When cubic zinc-blende ZnO with 16.7% of the cations substituted by Mn (σ = 0, single SQS configuration, Zn40Mn8O48) is calculated with r2SCAN+rVV10 (remark: an electronic state is unsure), the V/N_cation is 23.83 Å3 and the total spin magnetic moment per cell, from a ferromagnetic starting configuration is 40 μB.